Calculated properties

Within MACE-MPA-0+D3(BJ) (machine-learned potential), BrI₂NbO in C2/m (biaxial ε∥ = +0.5%, (010) plane) is found to have a mean atomic volume of 29.9 Å3/atom. BiVSe4 in Pnna was studied in SevenNet-l3i5 (machine-learned potential), where its mean atomic volume equals 25.2 Å3/atom.